Calculated properties

Task: estimate the PET-OMAD-S (machine-learned potential) result for the monoclinic C4Ti2VW (010) surface (C2/m) (film 6.0 angstroms in thickness).
Answer: surface energy 3.4 J/m2

Task: estimate the N12 result for the (11-20) surface of ZnAlAsS (R3m) (5.9 Å film) (remark: doubtful: it includes the strain energy of another functional's geometry).
Answer: surface energy 0.6 J/m2

Task: estimate the PET-OMat-S (machine-learned potential) result for neutral V_Se (next to 2 Be) in monoclinic BeMgSe2 (Cm) (48-atom cell, chemical potentials of the pure elements).
Answer: formation energy 3.9 eV

Q: What does HISS give for a sheet of HfSnPtSe6 (R3) (3 layers)?
A: The calculated smallest direct gap is 2.140 eV.

Q: What does LDA+U give for the monoclinic Cl4F2Rb2V (110) surface (C2/m) (film 5.6 angstroms in thickness)?
A: The net magnetic moment is 0.1 μB/atom.

Task: estimate the HSE06 result for P_As (next to 3 Al and 1 In) in triclinic Al4As3In2Sb3 (P1) (site fraction 1/6).
Answer: calculated widest gap near the Fermi level 1.033 eV and calculated gap between filled and empty levels 1.033 eV

Q: What does N12 give for a (010) film of CN (about 11 Å thick, with Si for the outermost C)?
A: The density of states within about 0.2 eV of the Fermi level is 0.171 states/eV per atom.

Task: estimate the r2SCAN+rVV10 result for Ni_In in D022 InPd3 (site fraction 1/8) (remark: doubtful).
Answer: substitution energy 2.4 eV

Q: What does rev-vdW-DF2 give for the tetragonal Ir2LaSbSn (100) surface (P4/nmm) (film 8.8 angstroms in thickness) (remark: doubtful: it includes the strain energy of another functional's geometry)?
A: The surface energy is 1.0 J/m2.

Task: estimate the PBEsol result for a sheet of rhombohedral Hf2Te6Ti (R-3) (2L) (remark: doubtful).
Answer: work function 4.8 eV

Q: What does MS-PBEl give for a (001) film of Co2Sc3Zr2 (around 15 Å in thickness, indices relative to the ordered structure's axes, outermost Sc exchanged for Lu)?
A: The work function is 2.5 eV.

Q: What does BEEF-vdW give for a sheet of Mo2VSe6 (Cm) (1 layer)?
A: The electron affinity is 5.5 eV.

Task: estimate the mTASK result for a sheet of orthorhombic ordered HfS0.5Se1.5 (Pmn21) (2L).
Answer: mean electron effective mass 0.40 m_e

Task: estimate the r²SCAN result for rhombohedral Mo3Ti4 (R-3m).
Answer: volume 16 Å³/atom

Task: estimate the r²SCAN result for the tetragonal Fe4Ni5 (100) surface (I4/mmm) (film 15.0 angstroms in thickness).
Answer: density of states within about 0.2 eV of the Fermi level 0.868 states/eV per atom and largest spin moment on one atom 3.226 μB

Q: What does HSE06 give for Ti5Si2N3 (Immm)?
A: The formation energy is -1.2 eV/atom.

Q: What does LAK give for orthorhombic CaOS (Imm2) (remark: doubtful: the cell and its end members may not have kept one structure)?
A: The energy of mixing from CaO2 and CaS2 in the Immm structure is -87.89 meV/atom.

Task: estimate the MACE-MPA-0 (machine-learned potential) result for the tetragonal NNiSiY (100) surface (P4/nmm) (film 7.2 angstroms in thickness).
Answer: surface energy 1.5 J/m2

Q: What does HSE06 give for neutral V_Pd in tetragonal CoPdSi (P4/nmm) (24-atom cell, chemical potentials of the pure elements) (remark: doubtful: it includes the strain energy of another functional's geometry)?
A: The formation energy is 2.6 eV.

Task: estimate the vdW-DF3-opt1 result for a (101) film of Nb8Ru (thickness ≈ 9 Å, indexed as {310} in the underlying cubic cell).
Answer: work function 3.9 eV

Task: estimate the rMGGAC result for a neutral Te-on-Zr antisite in ZrPdTe4 (P-3m1) (24-atom cell).
Answer: density of states within about 0.4 eV of the Fermi level 0.355 states/eV per atom

Task: estimate the r2SCAN+D3(BJ) result for a neutral Hf vacancy in HfTaSe (P4/nmm) (24-atom cell).
Answer: density of states within about 0.4 eV of the Fermi level 0.539 states/eV per atom

Task: estimate the PBEsol result for cubic Au16Pd3PtU4 (P-43m).
Answer: formation energy -0.1 eV/atom

Task: estimate the optPBE-vdW result for the (100) surface of SrPdSi3 (I4mm) (4.3 Å film) (remark: doubtful: it includes the strain energy of another functional's geometry).
Answer: surface energy 0.9 J/m2